crystal, system, method, remark, shortest bond length N-Ta [Å], longest bond length N-Ta [Å], bond length N-Hf (to the adsorbate) [Å]
"bare cubic TaN(100), distorted", "surface N atom (bonded to 4 Ta, and to Hf of the adsorbate; 0.2 Å above the adsorbate-free surface's top heavy atom) beside intact adsorbed Hf(NMe2)4, coverage 0.65 per nm²", r2SCAN+rVV10, "the thin slab distorts; the surface is metastable, as it has a lower form", 2.11, 2.44, 2.06